intermetallic PdAu [No. 51], neutral Pd-site vacancy (VPd), 32-atom host supercell, Au-rich regime by HSE06 (remark: doubtful: it includes the strain energy of another functional's geometry) → defect formation energy 0.76 eV
iridium bismuth oxide IrBiO4 [No. 2], neutral Bi-site vacancy (VBi), supercell size: 36 atoms, reference: pure elements by PBEsol → defect formation energy 4.48 eV
Mg3Y3Rh2Zn [P31m], neutral Mg vacancy, 27-atom cell, from the pure elements by r²SCAN → defect formation energy 0.60 eV
SrNi2TeO6 [R3], neutral Te vacancy, 40-atom cell, from the pure elements by r²SCAN (remark: doubtful: a label or description may not fit the structure that was computed) → defect formation energy 5.12 eV
intermetallic Ti2TaFe [No. 123], neutral antisite Ti on the Ta sublattice (TiTa), supercell size: 32 atoms, reference: pure elements by MACE-MPA-0 (machine-learned potential) → defect formation energy -0.17 eV
yttrium copper germanide YCu6Ge2 [No. 123], neutral interstitial B atom (B_{i}), supercell size: 36 atoms, reference: pure elements by HSE06 (remark: doubtful: it includes the strain energy of another functional's geometry) → defect formation energy 1.94 eV
intermetallic NbMo2Pt [No. 131], neutral antisite Mo on the Pt sublattice (MoPt), supercell size: 32 atoms, reference: pure elements by r²SCAN → defect formation energy 0.79 eV
Cd4S2SeTe [No. 38], neutral antisite Cd on the Te sublattice (CdTe), supercell size: 32 atoms, reference: pure elements by PET-OMat-S (machine-learned potential) → defect formation energy 2.68 eV
indium telluride In5Te6 [No. 12], neutral Te-site vacancy (VTe) (site 1 of 2), 33-atom host supercell, In-rich regime by r²SCAN → defect formation energy 1.00 eV
In2Al2NAs3 [No. 38], neutral Al-site vacancy (VAl), supercell size: 32 atoms, reference: pure elements by r²SCAN → defect formation energy 3.64 eV
zirconium titanium niobium nitride Zr2Ti3NbN6 [No. 156], neutral antisite Nb on the Zr sublattice (NbZr) (site 2 of 2), supercell size: 48 atoms, reference: pure elements by MS0 (remark: doubtful: it includes the strain energy of another functional's geometry) → defect formation energy 1.27 eV
calcium magnesium nitride Ca6Mg2N [No. 225], neutral Ca-site vacancy (VCa), supercell size: 36 atoms, reference: pure elements by rev-vdW-DF2 (remark: doubtful: it includes the strain energy of another functional's geometry) → defect formation energy 1.37 eV
tantalum molybdenum silicide TaMo4Si3 [No. 15], neutral antisite Mo on the Si sublattice (MoSi) (next to 8 Mo and 2 Si), supercell size: 32 atoms, reference: pure elements by r²SCAN → defect formation energy 2.84 eV
CaNiRuGe2 [I-4m2], neutral N interstitial, 25-atom cell, from the pure elements by r2SCAN+rVV10 → defect formation energy 0.50 eV
GaAl5As4Sb2 [No. 3], neutral Ga self-interstitial (Ga_{i}), supercell size: 24 atoms, reference: pure elements by PBEsol → defect formation energy 1.90 eV
Ta3NbV2C6 [P3m1], neutral C vacancy (site 6 of 6), 48-atom cell, from the pure elements by MS-PBEl (remark: doubtful: it includes the strain energy of another functional's geometry) → defect formation energy -0.18 eV
tantalum niobium silicide TaNb4Si3 [No. 15], neutral Nb-site vacancy (VNb), supercell size: 32 atoms, reference: pure elements by HSE06 (remark: doubtful: it includes the strain energy of another functional's geometry) → defect formation energy 3.75 eV
intermetallic MgGa2 [No. 227], neutral Ga-site vacancy (VGa), 48-atom host supercell, Ga-rich regime by PET-OMat-S (machine-learned potential) → defect formation energy 0.37 eV
Y2Sc4Ge3O2 [No. 139], neutral Ge-site vacancy (VGe) (9-fold site), supercell size: 33 atoms, reference: pure elements by r²SCAN → defect formation energy 3.60 eV
Sc2CF2, neutral Sc-site vacancy (VSc) in a sheet, supercell size: 35 atoms, reference: pure elements by SevenNet-l3i5 (machine-learned potential) → defect formation energy 4.71 eV
intermetallic TiNbV4 [No. 216], neutral antisite vanadium on the Ti sublattice, supercell size: 24 atoms, reference: pure elements by LAK (remark: doubtful: it includes the strain energy of another functional's geometry) → defect formation energy -0.10 eV
RbLaS2 [R-3m], neutral Rb vacancy, 28-atom cell, from the pure elements by LDA (remark: doubtful: it includes the strain energy of another functional's geometry) → defect formation energy 3.87 eV
intermetallic TiTa6W5 [No. 71], neutral antisite Ti on the W sublattice (TiW) (site 1 of 3), supercell size: 24 atoms, reference: pure elements by optB86b-vdW (remark: doubtful: it includes the strain energy of another functional's geometry) → defect formation energy 0.33 eV
hafnium vanadium phosphide HfV6P4 [No. 187], neutral antisite Hf on the vanadium sublattice (Hf_{V}) (4-fold site), supercell size: 33 atoms, reference: pure elements by PBEsol → defect formation energy 1.13 eV
Ti3VTe6 [R-3], neutral V-on-Ti antisite (6-fold site), 30-atom cell, from the pure elements by r²SCAN → defect formation energy 0.71 eV
copper antimonide Cu8Sb [No. 139], neutral Cu-site vacancy (VCu) (next to 11 Cu and 1 Sb), 27-atom host supercell, Cu-rich regime by MACE-MPA-0 (machine-learned potential) → defect formation energy 0.89 eV
magnesium manganese telluride MgMn2Te4 [No. 141], neutral Mn-site vacancy (VMn), supercell size: 28 atoms, reference: pure elements by PBEsol → defect formation energy 0.95 eV
ZrSeTe, neutral Zr vacancy in a sheet, 36-atom cell, from the pure elements by LDA (remark: doubtful: it includes the strain energy of another functional's geometry) → defect formation energy 4.68 eV
SrBeAsH [No. 129], neutral Be-site vacancy (VBe), supercell size: 32 atoms, reference: pure elements by MACE-MPA-0 (machine-learned potential) → defect formation energy 0.87 eV
strontium zinc gallium germanide Sr2Zn4Ga3Ge [No. 21], neutral Ga-site vacancy (VGa) (4-fold site), supercell size: 30 atoms, reference: pure elements by r²SCAN → defect formation energy 0.57 eV
intermetallic LaGa3Al [No. 107], neutral Al self-interstitial (Al_{i}), supercell size: 25 atoms, reference: pure elements by MACE-MPA-0 (machine-learned potential) → defect formation energy 2.71 eV
Ti3SiO8 [P2/m], neutral Ti-on-Si antisite, 48-atom cell, from the pure elements by r2SCAN+D3(BJ) → defect formation energy -1.51 eV